Computed values

chalcopyrite CdGeAs2 (I-42d), +0.75% biaxial strain in the (001) plane; DFT-PBEsol; lowest optical-branch frequency at the BZ center (negative for an imaginary mode) 42.27 cm-1
GeSi3 (P3m1); DFT (LDA); lowest optical-branch frequency at the BZ center (negative for an imaginary mode) 82.22 cm-1
CuPt-ordered In0.5Ga0.5Sb, (0001)-plane biaxial strain: -2.25%; PET-OMat-S (machine-learned potential); lowest optical-branch frequency at the BZ center (negative for an imaginary mode) 32.73 cm-1
Cu3HgC (Pm-3m), (001)-plane biaxial strain: -1.2%; MACE-MPA-0 (machine-learned potential); lowest optical-branch frequency at the BZ center (negative for an imaginary mode) 79.86 cm-1